DFT results

## BaSn3O4 (P-62c)
a thermal average over PBEsol's bands (fitted to HSE06's) results
electrons' conductivity mass on HSE06's bands: 0.631 mₑ

## trigonal CaAs2O6 (P-31m)
a thermal average over PBEsol's bands (fitted to HSE06's) results
electrons' conductivity mass on HSE06's bands: 0.478 mₑ

## Zn2TeS (P-4m2)
a thermal average over PBEsol's bands (fitted to HSE06's, with spin-orbit coupling) results
electrons' conductivity mass on HSE06's bands: 0.199 mₑ

## SrCa3O4 (Cmmm), carriers: electrons
a thermal average over PBEsol's bands (fitted to HSE06's) results
electrons' conductivity mass on HSE06's bands: 0.598 mₑ

## trigonal InSiO3 (P-31m)
a thermal average over PBEsol's bands (fitted to HSE06's) results
electrons' conductivity mass on HSE06's bands: 0.364 mₑ

## trigonal K3DySb2O6 (P-3m1)
a thermal average over PBEsol's bands (fitted to HSE06's) results
electrons' conductivity mass on HSE06's bands: 0.768 mₑ

## tetragonal AgMg2InTe4 (I-42m)
a thermal average over PBEsol's bands (fitted to HSE06's, with spin-orbit coupling) results
electrons' conductivity mass on HSE06's bands: 0.172 mₑ

## scandium aluminate perovskite (Pnma)
a thermal average over PBEsol's bands (fitted to HSE06's) results
electrons' conductivity mass on HSE06's bands: 3.402 mₑ

## tetragonal ordered CuGa0.5Al0.5Te2 (I-4)
a thermal average over PBEsol's bands (fitted to HSE06's, with spin-orbit coupling) results
electrons' conductivity mass on HSE06's bands: 0.280 mₑ

## Cd3BeSe4 (P-43m)
a thermal average over PBEsol's bands (fitted to HSE06's) results
electrons' conductivity mass on HSE06's bands: 0.156 mₑ

## orthorhombic rubidium peroxide (Immm)
a thermal average over PBEsol's bands (fitted to HSE06's) results
electrons' conductivity mass on HSE06's bands: 0.691 mₑ

## orthorhombic ordered Mg0.5Zn0.5S (Pna21), carriers: electrons
a thermal average over PBEsol's bands (fitted to HSE06's) results
electrons' conductivity mass on HSE06's bands: 0.252 mₑ

## chalcopyrite ZnSiAs2 (I-42d)
a thermal average over PBEsol's bands (fitted to HSE06's, with spin-orbit coupling) results
electrons' conductivity mass on HSE06's bands: 0.353 mₑ

## monoclinic Al5As3Se3 (Cm), carriers: both
a thermal average over PBEsol's bands (fitted to HSE06's) results
electrons' conductivity mass on HSE06's bands: 0.381 mₑ

## ErAl3(BO3)4 (R32)
a thermal average over PBEsol's bands (fitted to HSE06's) results
electrons' conductivity mass on HSE06's bands: 2.317 mₑ
holes' conductivity mass on HSE06's bands: 39.258 mₑ

## rhombohedral CdGaAsS (R3m)
a thermal average over PBEsol's bands (fitted to HSE06's) results
electrons' conductivity mass on HSE06's bands: 0.093 mₑ

## orthorhombic praseodymium scandate
a thermal average over PBEsol's bands (fitted to HSE06's) results
electrons' conductivity mass on HSE06's bands: 1.704 mₑ